Computed values

MoCS (space group Cmc21) by PBEsol+DMFT -> max. long-lived d moment (PM state) 0.066 Bohr magnetons, highest instantaneous on-site magnetic moment of the d electrons 1.733 Bohr magnetons, quasi-particle mass in units of the bare band mass 1.098
tetragonal ordered MgZr$_{0.5}$Ti$_{0.5}$ (space group P4mm, No. 99) by PBEsol+DMFT -> max. long-lived d moment (PM state) 0.199 Bohr magnetons, highest instantaneous on-site magnetic moment of the d electrons 1.708 Bohr magnetons, quasi-particle mass in units of the bare band mass 1.144
orthorhombic TaMoRh$_8$ (space group Cmmm, No. 65) by PBEsol+DMFT -> max. long-lived d moment (PM state) 0.143 Bohr magnetons, highest instantaneous on-site magnetic moment of the d electrons 1.759 Bohr magnetons, quasi-particle mass in units of the bare band mass 1.204
tetragonal W$_2$MnB$_2$ (space group P4/mbm, No. 127), neutral hydrogen at an interstitial site, 30-site supercell by PBEsol+DMFT (remark: not the ground state) -> max. long-lived d moment (PM state) 1.831 Bohr magnetons, highest instantaneous on-site magnetic moment of the d electrons 2.476 Bohr magnetons